{"formula": "cassiterite (SnO2)", "case": "complex formed by a substitutional Ta impurity at the Sn site and a substitutional Al impurity at the Sn site, charge +1, spin 1/2, about Cs symmetry, nucleus: Ta with 6 O at 1.92 to 2.06 Å, part of the defect, 4.7 Å from the atom with the most spin", "xc": "PBEsol on HSE06 geometries", "net spin on the atom (in its Voronoi cell) [electrons]": -0.001}
{"formula": "zinc-blende GaAs", "sg": "No. 216", "case": "complex formed by a substitutional O impurity at the As site and a substitutional B impurity at the Ga site, charge 0, spin 1/2, about C3v symmetry, nucleus: Ga with 4 As at 2.46 Å, 7.62 Å from the atom with the most spin, mean of 3 alike", "xc": "HSE06", "remark": "this charge is never the stable one", "net spin on the atom (in its Voronoi cell) [electrons]": 0.005, "net s spin on the atom (in its PAW sphere) [electrons]": 0.002, "net p spin on the atom (in its PAW sphere) [electrons]": 0.002, "net d spin on the atom (in its PAW sphere) [electrons]": 0.001}
{"formula": "3C-SiC", "sg": "No. 216", "case": "substitutional Au impurity at the Si site, 3C polytype, charge -2, spin 1/2, about Cs symmetry, nucleus: Si with 4 C at 1.84 to 1.91 Å, 1.84 Å from the atom with the most spin, mean of 2 alike", "xc": "HSE06", "net spin on the atom (in its Voronoi cell) [electrons]": 0.012, "net s spin on the atom (in its PAW sphere) [electrons]": -0.002, "net p spin on the atom (in its PAW sphere) [electrons]": -0.004, "net d spin on the atom (in its PAW sphere) [electrons]": 0.009}
{"formula": "c-Si", "case": "complex formed by a H interstitial and a substitutional S impurity, charge 0, spin 1/2, about C3v symmetry, nucleus: Si with 1 H at 1.52 Å and 3 Si at 2.33 Å, 4.53 Å from the atom with the most spin", "xc": "PBEsol on HSE06 geometries", "remark": "the cell is far too small for this state", "net spin on the atom (in its Voronoi cell) [electrons]": 0.007}
{"formula": "wurtzite GaN", "sg": "P63mc", "case": "Ca on Ga's site next to Mn on Ga's site, charge 0, spin 3/2, about Cs symmetry, nucleus: Ga with 4 N at 1.92 to 1.97 Å, 3.23 Å from the atom with the most spin, mean of 2 alike", "xc": "PBEsol on HSE06 geometries", "net spin on the atom (in its Voronoi cell) [electrons]": 0.016}
{"formula": "ferroelectric orthorhombic HfO2", "case": "complex formed by an O monovacancy and a substitutional Zr impurity at the Hf site, charge -1, spin 1/2, on the O site with 4 Hf at a mean 2.18 Å, about C1 symmetry, nucleus: Hf with 7 O at 2.04 to 2.22 Å, 3.93 Å from the atom with the most spin", "xc": "HSE06", "remark": "the electron may be partly the host's own", "net spin on the atom (in its Voronoi cell) [electrons]": 0.005, "net d spin on the atom (in its PAW sphere) [electrons]": 0.004}
{"formula": "α-quartz SiO2", "sg": "No. 154", "case": "complex formed by a K interstitial and a substitutional C impurity at the Si site, charge 0, spin 1/2, about C1 symmetry, nucleus: Si with 4 O at 1.60 to 1.64 Å, 2.67 Å from the atom with the most spin", "xc": "DD-PBE0 on HSE06 geometries", "net spin on the atom (in its Voronoi cell) [electrons]": 0.003}
{"formula": "HfSiO4", "sg": "I41/amd", "case": "Si on Hf's site next to Si on Hf's site, charge +2, spin 1, about C1 symmetry, nucleus: Si with 4 O at 1.60 to 1.71 Å, part of the defect, 7.06 Å from the atom with the most spin", "xc": "r²SCAN on HSE06 geometries", "net spin on the atom (in its Voronoi cell) [electrons]": 0.000}
{"formula": "w-AlN", "case": "complex formed by a substitutional Hf impurity at the Al site and a substitutional Ga impurity at the Al site, charge 0, spin 1/2, about C1 symmetry, nucleus: Hf with 5 N at 2.02 to 2.94 Å, part of the defect and with the most spin", "xc": "PBEsol on HSE06 geometries", "net spin on the atom (in its Voronoi cell) [electrons]": 0.263}
{"formula": "monoclinic ZrO2", "case": "complex formed by an O monovacancy and a substitutional Y impurity at the Zr site, charge 0, spin 1/2, on the O site with 3 Zr at a mean 2.09 Å, about C1 symmetry, nucleus: Zr with 7 O at 2.06 to 2.27 Å, 3.4 Å from the atom with the most spin", "xc": "r²SCAN on HSE06 geometries", "net spin on the atom (in its Voronoi cell) [electrons]": 0.007}
{"formula": "diamond-cubic Ge", "sg": "Fd-3m", "case": "Au on Ge's site, at the measured lattice, charge -2, spin 1/2, about Cs symmetry, nucleus: Ge with 3 Ge at 2.41 to 2.46 Å and 1 Au at 2.42 Å, 3.89 Å from the atom with the most spin, mean of 2 alike", "xc": "PBEsol on HSE06 geometries", "remark": "not a gapped ground state in this method; sensitive to the k-mesh", "net spin on the atom (in its Voronoi cell) [electrons]": 0.033}
{"formula": "B4 ZnO", "case": "substitutional Te impurity at the O site, charge +1, spin 1/2, about C1 symmetry, nucleus: Te with 4 Zn at 2.51 to 2.64 Å, part of the defect and with the most spin", "xc": "DD-PBE0 on HSE06 geometries", "net spin on the atom (in its Voronoi cell) [electrons]": 0.518}